Computed values

Calculations on Ta6V2CrCo3 (Immm) with GGA-PBEsol yield a formation energy per atom of -0.08 eV atom⁻¹.
With rev-vdW-DF2, we obtain for Cs2ZrBr5I (I4mm) a formation energy per atom of -1.94 eV atom⁻¹.
With r2SCAN+rVV10, we obtain for Bi3AsSe3Te3 (R3m) a formation energy per atom of -0.27 eV atom⁻¹.
With MACE-MPA-0 (machine-learned potential), we obtain for MgCd2ZnS2O2 (Pm) a formation energy per atom of -1.27 eV atom⁻¹.
With HSE06, we obtain for YLuHgO2 (I4mm) a formation energy per atom of -2.61 eV atom⁻¹.
With LDA, we obtain for La3Zr2N4 (P-3m1) (remark: doubtful: it includes the strain energy of another functional's geometry) a formation energy per atom of -1.64 eV atom⁻¹.
Calculations on TaNb2B6 (R-3m) with r²SCAN yield a formation energy per atom of -0.73 eV atom⁻¹.
With r2SCAN+SOC, we obtain for LaPt2Al2 (I4/mmm) (remark: doubtful: it includes the strain energy of another functional's geometry) a formation energy per atom of -1.20 eV atom⁻¹.
With GGA-PBEsol, we obtain for Pb4SSeTe2 (P3m1) a formation energy per atom of -0.29 eV atom⁻¹.
With r2SCAN+rVV10, we obtain for CaSbS2Br (C2/m) (remark: doubtful: it includes the strain energy of another functional's geometry) a formation energy per atom of -1.43 eV atom⁻¹.
Calculations on BaPtWO6 (P312) with r²SCAN yield a formation energy per atom of -2.02 eV atom⁻¹.
Calculations on V7Ge (Pm-3) with PET-OMat-S (machine-learned potential) yield a formation energy per atom of -0.17 eV atom⁻¹.
With r2SCAN+D3(BJ), we obtain for Zr3TiO (Pm-3m) a formation energy per atom of -1.19 eV atom⁻¹.
With r²SCAN, we obtain for SrCuCl4 (I4/mcm) (remark: not the ground state) a formation energy per atom of -1.76 eV atom⁻¹.
Calculations on Na3HCl2 (P-3m1) with RPA@r2SCAN yield a formation energy per atom of -1.51 eV atom⁻¹.
Calculations on ScRhSe (F-43m) with LDA yield a formation energy per atom of -1.11 eV atom⁻¹.
With SevenNet-0 (machine-learned potential), we obtain for Ge6S5Te (C2/m) (remark: doubtful: it relaxed to a cell whose proportions differ from the given one's by over 8%) a formation energy per atom of -0.16 eV atom⁻¹.
With LDA, we obtain for RbAgH2I4 (I222) a formation energy per atom of -0.72 eV atom⁻¹.
Calculations on Sr4TeSI2 (P2/m) with PET-OMat-S (machine-learned potential) yield a formation energy per atom of -1.58 eV atom⁻¹.
With HSE06, we obtain for Mg3Pt6CoNi2 (C2/m) (remark: doubtful) a formation energy per atom of -0.69 eV atom⁻¹.
With LDA, we obtain for Hf5ZrRh4Cu2 (I4/mmm) (remark: doubtful: it includes the strain energy of another functional's geometry) a formation energy per atom of -0.58 eV atom⁻¹.
Calculations on ordered Sc0.5Ga0.5N (Amm2) with PET-OMAD-S (machine-learned potential) yield a formation energy per atom of -1.08 eV atom⁻¹.
Calculations on CaLa2Se3 (P-3m1) with MS0 yield a formation energy per atom of -2.09 eV atom⁻¹.
Calculations on TiPd7 (Fm-3m) with MS-B86bl yield a formation energy per atom of -0.35 eV atom⁻¹.
With r²SCAN, we obtain for Ba2SrTi3O9 (P3m1) (remark: doubtful: it includes the strain energy of another functional's geometry) a formation energy per atom of -3.38 eV atom⁻¹.
Calculations on Y4AsBi2Sb (Cmmm) with PET-MAD-S 1.6 (machine-learned potential) yield a formation energy per atom of -1.34 eV atom⁻¹.
Calculations on lithium indium disulfide (Pmn21) with HSE06 (remark: doubtful: it includes the strain energy of another functional's geometry) yield a formation energy per atom of -0.99 eV atom⁻¹.
Calculations on NaIF2 (P63/mmc) with LDA yield a formation energy per atom of -2.01 eV atom⁻¹.
Calculations on calcium hafnium oxide (Cmcm) with HSE06 (remark: doubtful: two programs disagree under PBEsol) yield a formation energy per atom of -3.40 eV atom⁻¹. In the lab, CaHfO3 (Pnma) shows a formation enthalpy of -425.1 kcal/mol, or -3.687 eV/atom (298 K).
Calculations on SrPt3Si2 (P6/mmm) with r²SCAN yield a formation energy per atom of -0.90 eV atom⁻¹.
With HSE06, we obtain for CdPbSe2 (Pmc21) a formation energy per atom of -0.59 eV atom⁻¹.
With LAK, we obtain for Zr2CN (R-3m) (remark: doubtful: it includes the strain energy of another functional's geometry) a formation energy per atom of -1.44 eV atom⁻¹.